* SnZnF4 (P-1): r2SCAN shifted to the HSE06 gap static index of refraction (electronic only) 1.77, optical dielectric constant 3.13, optical constant n at 589 nm 1.81, long-wavelength birefringence 0.077, birefringence at 589 nm 0.097, reciprocal dispersive power 26
* YbFr3F6 (R-3m): r2SCAN shifted to the HSE06 gap static index of refraction (electronic only) 1.42, optical dielectric constant 2.01, optical constant n at 589 nm 1.42, long-wavelength birefringence 0.004, birefringence at 589 nm 0.004, reciprocal dispersive power 140